compound & symmetry & case & theory & remark & surface energy [J/m²] \\
\hline
Sc2Fe3Al(02-21) surface & R-3m & - & r2SCAN & - & 1.92 \\
ScNi8P2(20-1) surface & C2/m & no spin & r2SCAN & - & 2.11 \\
Ag2CdGeTe4 & I-4 & (213) surface & r²SCAN+rVV10 & may be polar & 0.46 \\
La3Ga3Al2SnO14 & P321 & (11-21) surface & r2SCAN & - & 1.18 \\